Crystal & Symmetry & Case & Theory & Isotropic ¹⁷O hyperfine coupling a [MHz] & Axial ¹⁷O hyperfine coupling b (A∥ = a + 2b) [MHz] & Quadrupole coupling eQVzz/h of ¹⁷O [MHz] & Field-gradient asymmetry η & Net spin on the atom (in its Voronoi cell) [electrons] & Net s spin on the atom (in its PAW sphere) [electrons] \\
\hline
α-Al2O3 & R-3c, no. 167 & Rh substituting for Al, charge -2, spin 1, about C3 symmetry, nucleus: O with 3 Al at 1.76 to 1.88 Å and 1 Rh at 2.13 Å, 2.13 Å from the atom with the most spin, mean of 3 alike & HSE06 & -23.4 & -4.83 & 2.03 & 0.69 & 0.053 & 0.005 \\